First-principles data

Formula  System  Theory  Ga–Si distance for the bond formed in the reaction, in the product [Å]  C–Si distance for the bond formed in the reaction, in the product [Å]
otherwise H-covered Si(001)-2×1  reaction Ga(C2H5)3(g) → Ga(C2H5)2* + C2H5* (dissociative adsorption) at the two atoms of one dimer (bare Si and bare Si), 2.36 nm² cell  r²SCAN+rVV10  2.42  1.89